Calculated properties

formula	space group	case	theory	result
Th2O(PO4)2	Cmce	at 300 K	r²SCAN	lattice thermal conductivity within one 100 nm grain (a) 2.9 W/(m K); lattice thermal conductivity within one 100 nm grain (b) 1.9 W/(m K); lattice thermal conductivity within one 100 nm grain (c) 1.8 W/(m K)
CsErP2O7	P21/c	at 300 K	r²SCAN	lattice thermal conductivity within one 100 nm grain (c) 0.94 W/(m K)
barium tetraphosphate	P-1	at 300 K	r²SCAN	lattice thermal conductivity within one 100 nm grain (a) 0.69 W/(m K); lattice thermal conductivity within one 100 nm grain (c) 0.77 W/(m K)
Cs3(B12H12)Cl	R-3m	at 300 K	r²SCAN	lattice thermal conductivity within one 100 nm grain (a) 0.42 W/(m K); lattice thermal conductivity within one 100 nm grain (b) 0.42 W/(m K); lattice thermal conductivity within one 100 nm grain (c) 0.45 W/(m K)
RbAlSiO4	Pna21	at 300 K	r²SCAN	lattice thermal conductivity within one 100 nm grain (a) 1.1 W/(m K); lattice thermal conductivity within one 100 nm grain (c) 2.1 W/(m K)
Na2CaP4O12	P4/nbm	at 300 K	r²SCAN	lattice thermal conductivity within one 100 nm grain (a) 2.0 W/(m K); lattice thermal conductivity within one 100 nm grain (b) 2.0 W/(m K)